Computed values

When an O atom (bonded to 3 Si at 1.78 to 1.92 Å; 4.4 Å from the defect's centre; 1.7 Å into the amorphous SiO2 from the interface) at an O vacancy (charge +2; 5.2 Å into the amorphous SiO2 from the interface) in a stack of SiO2 on Si3N4 is calculated with PBEsol ΔSCF on HSE06 geometries (remark: atoms' shifts narrowly missed their lab check; one small model of the interface), the final-state term of ΔE$_{B}$(O 1s) relative to the same atom in the defect-free model is -0.42 eV. When the vacancy-vacancy pair ($\mathrm{V_{O}}$–$\mathrm{V_{Ge}}$) in α-quartz germanium(IV) oxide [P3$_{1}$21] (charge -2, atom: O with 1 Ge at 1.68 Å, 2.0 Å from the defect) is calculated with r2SCAN ΔSCF (remark: such values missed their lab check), the final-state term of the O 1s CLS (referenced to the defect-free bulk) is -0.42 eV. We ran PBEsol ΔSCF on HSE06 geometries on an O atom (bonded to 3 Al at 1.73 to 1.94 Å; 3.7 Å from the defect's centre; 3.7 Å into the amorphous Al2O3 from the interface) at interstitial H (charge -1; 4.7 Å into the amorphous Al2O3 from the interface) in a stack of amorphous HfO$_{2}$ on an amorphous Al$_{2}$O$_{3}$ substrate (remark: atoms' shifts narrowly missed their lab check; one small model of the interface) and found that its O 1s binding energy shift arising from final-state effects, relative to the average line inside the amorphous Al$_{2}$O$_{3}$ in the absence of the defect is 0.25 eV. We ran PBEsol ΔSCF on HSE06 geometries on an O atom (bonded to 3 Al at 1.76 to 1.87 Å; 3.2 Å from the defect's centre; 5.0 Å into the amorphous Al2O3 from the interface) at an O vacancy (charge 0; 2.8 Å into the amorphous Al2O3 from the interface) in a stack of Al2O3 on As-terminated In0.5Ga0.5As(001) (remark: atoms' shifts narrowly missed their lab check; one small model of the interface; the alloy is an ordered stand-in) and found that its O 1s binding energy shift arising from final-state effects, relative to the average line inside the amorphous Al$_{2}$O$_{3}$ in the absence of the defect is -0.10 eV. We ran PBEsol ΔSCF on HSE06 geometries on an O atom (bonded to 3 Hf at 2.02 to 2.08 Å; 2.7 Å from the defect's centre; 3.5 Å into the amorphous HfO2 from the interface) at an O vacancy (charge +2; 5.3 Å into the amorphous HfO2 from the interface) in a stack of Si(001)–HfO$_{2}$ interface (remark: atoms' shifts narrowly missed their lab check; one small model of the interface; includes a wider rearrangement of the stack; atoms move off their sites; the defect has rebonded away from its first site) and found that its final-state term of ΔE$_{B}$(O 1s) relative to the same atom in the defect-free model is 0.00 eV.